Formula, Space group, Case, Method, Remark, Result, experiment
magnesium gallium oxide Mg2Ga2O5, #12, -, r2SCAN meta-GGA, -, magnetic moment 0.00 μ_B/atom, -
Nb10C7, C2/m, -, r2SCAN meta-GGA, -, bulk modulus 236 GPa, -
vanadium fluoride VF2, #62, -, r²SCAN+U, -, computed smallest direct gap 2.57 eV, -
lithium nickel phosphide LiNi2P2, #139, -, r2SCAN meta-GGA, -, G 48 GPa; E 129 GPa, -
Ce2AuP2O, #2, -, r2SCAN meta-GGA, without scattering by spins, "lattice thermal conductivity along the a axis at 300 K from the Boltzmann transport equation with r2SCAN 4.34 W/m·K; r2SCAN lattice thermal conductivity κL in the b direction at 300 K from the phonon Boltzmann equation 2.57 W/m·K; c-axis κ_lat at 300 K from first-principles Boltzmann transport (r²SCAN) 2.05 W/m·K; r2SCAN-BTE orientationally averaged lattice thermal conductivity at 300 K in the isotopically pure limit 2.89 W/m·K; lattice thermal conductivity along the most conductive direction at 300 K (BTE, r2SCAN) 4.36 W/m·K", -
Zr2Al, Cmmm, -, r2SCAN meta-GGA, -, density 5.64 g/cm3; E_hull (compound itself excluded from the hull) 41 meV per atom; cohesive energy 5.35 eV/atom; D(EF) 0.95 per eV per atom, Zr2Al (phase not stated): density 5.654 g/cm³ (X-ray density)
Hf3Sn5S12, Pm, -, r²SCAN+rVV10, -, computed smallest direct gap 1.23 eV, -
SrLa3Al6Th4Si6O10, #160, -, r2SCAN meta-GGA, -, cell volume per atom 18.3 Å3/atom, -
TmScRh2Te2, P21/m, -, r²SCAN+rVV10, -, cell volume per atom 19.9 Å3/atom, -
HfTaTe, P4/nmm, no spin, r²SCAN+rVV10, -, enthalpy of formation -0.52 eV/atom, -
Mg-Pd compound Mg2Pd, #180, (0001) surface, r2SCAN meta-GGA, -, workfunction 4.20 eV, -
cesium potassium tin sulfide CsKSn2S3, #155, -, r²SCAN+rVV10, -, computed smallest direct gap 0.89 eV, -
GeOsS, #31, -, "HSE06 with spin-orbit coupling where it matters, over all directions", -, CBM effective mass 0.67 m_e, -
Li3GeSb3Te7, #156, -, HSE06 hybrid DFT, -, computed smallest direct gap 0.60 eV, -
titanium tin oxide Ti3SnO8, #12, (40-1) surface, r2SCAN meta-GGA, -, γ_surf 0.45 J m⁻², -
silver beryllium telluride Ag2BeTe2, #43, -, r²SCAN+rVV10, -, magnetic moment 0.00 μ_B/atom, -